Simulation summary

a free-standing (001) film of 6 cation layers cut from polar orthorhombic (Pca21) HfO2, polar axis c, 1×2 cell, with 2 × (OH⁻ added on the positive face and H⁺ added on the negative face), doped with 1 Nb for Hf and 1 N for O per 52 Å² cell, dopants in the outermost cation layer at the polarization's negative face
functional: PBEsol on r2SCAN+rVV10 geometries
remark: not checked against measurements
solution energy (taking up monoclinic NbON and giving off monoclinic HfO2): -0.523 eV per Nb